{"formula": "corundum-type divanadium trioxide", "case": "N-on-O substitution, substitution level 1/24", "xc": "r2SCAN meta-GGA", "density of states within about 0.4 eV of the Fermi energy [states/eV per atom]": 0.461, "spin polarisation of the electronic states near the Fermi level [%]": 98.59, "net spin magnetisation per cell [Bohr magnetons]": 31, "largest on-site spin moment [Bohr magnetons]": 1.650}